Calculated properties

Na6Zn(SO4)4·2H2O in P-1 was studied in DFT (r2SCAN), where its average Bader volume per Na atom equals 8.7 Å^3, its average Bader volume per Zn atom equals 8.7 Å^3, its average Bader volume per H atom equals 1.5 Å^3, its average Bader volume per S atom equals 3.5 Å^3 and its average Bader volume per O atom equals 16.0 Å^3. Within DFT (r2SCAN), ordered Ba0.5Sr0.5 in P-6m2 is found to have an imaginary dielectric function ε_2 (interband only) at 0.5 eV of 28, an imaginary dielectric function ε_2 (interband only) at 0.75 eV of 24, an imaginary dielectric function ε_2 (interband only) at 1 eV of 22, an imaginary dielectric function ε_2 (interband only) at 1.25 eV of 15, an imaginary dielectric function ε_2 (interband only) at 1.5 eV of 13 and an imaginary dielectric function ε_2 (interband only) at 2 eV of 13. Sr2As6O11 in P1 was studied in DFT (r2SCAN), where its m_h* (23° from a*) equals 2.4 m_e, its hole effective mass at 7° from the normal to the ac plane equals 3.1 m_e and its hole effective mass at 10° from [101] equals 6.9 m_e. Mg3Ir in P63cm was studied in DFT (r2SCAN) (remark: metallic, and in good metals electrons carry most of the heat), where its electronic thermal conductivity LσT at 300 K (Wiedemann–Franz) equals 58 W m⁻¹ K⁻¹, its Pugh's ratio B/G equals 2.33, its speed of sound (longitudinal) equals 4.61 km s⁻¹, its transverse acoustic velocity equals 2.41 km s⁻¹, its mean sound velocity v_m equals 2.69 km s⁻¹, its Θ_D equals 304 K and its κ_ph,min equals 0.76 W m⁻¹ K⁻¹. Within DFT (r2SCAN), Mg2RhGa3 in C2/c is found to have an atomic volume of 16.7 Å^3/atom. Within DFT (r2SCAN), Rb2CeNpN4 in P2/m is found to have a nearest-neighbour bond length d(Np–N) of 2.07 Å, a nearest-neighbour bond length d(Ce–N) of 2.34 Å and a nearest-neighbour bond length d(Rb–N) of 3.00 Å. Within r2SCAN + spin-orbit coupling, YAcW2N6 in C2/c is found to have a valence-band spin splitting of 0.00 meV, a linear-in-k valence-band spin-splitting parameter of 0.00 eV Å, a conduction-band spin splitting of 0.00 meV and a spin-splitting coefficient α for conduction electrons of 0.00 eV Å. BiSnF5 in C2/c was studied in DFT (r2SCAN), where its tin 5p occupation number per atom equals 0.8, its occupied Sn 5p band center relative to the valence band maximum equals -3.31 eV, its fluorine 2p occupation number per atom equals 5.6 and its occupied F 2p band center relative to the valence band maximum equals -3.89 eV. Within DFT (r2SCAN), Y2In5Sn in Pbam is found to have a R(450 nm) of 69 %, a R(550 nm) of 71 %, a R(633 nm) of 72 % and a R(650 nm) of 71 %. K2CdPo2 in Ibam was studied in r2SCAN+rVV10, where its average Bader volume per K atom equals 24.4 Å^3, its average Bader volume per Cd atom equals 23.4 Å^3 and its average Bader volume per Po atom equals 63.4 Å^3. Within DFT (r2SCAN), Ta4Nb3Rh in P4/mmm is found to have a ρλ along the worst axis of 12.8 ×10⁻¹⁶ Ω m². ordered Ba0.25Ca0.75 in Pm-3m was studied in DFT (r2SCAN), where its barium 5p occupation number per atom equals 6.0 and its centroid of the occupied Ba 5p PDOS (E_F = 0) equals -14.36 eV. NiPdPt2 in R-3m was studied in DFT (r2SCAN), where its nickel 3d occupation number per atom equals 8.6, its centroid of the occupied Ni 3d PDOS (E_F = 0) equals -2.32 eV, its palladium 4d occupation number per atom equals 9.3, its centroid of the occupied Pd 4d PDOS (E_F = 0) equals -2.48 eV, its platinum 5d occupation number per atom equals 9.0 and its centroid of the occupied Pt 5d PDOS (E_F = 0) equals -3.52 eV. Within r2SCAN+U, Fe2OF3 in Pmn2_1 is found to have a total magnetic moment per atom of 0.00 μB/atom. Na2SrUF8 in I-4m2 was studied in r2SCAN+U, where its local magnetic moment on U equals 1.70 μB. HfFeGe2 in P4/nmm was studied in DFT (r2SCAN), where its D(E_F) with spin-orbit interaction equals 0.39 per eV per atom.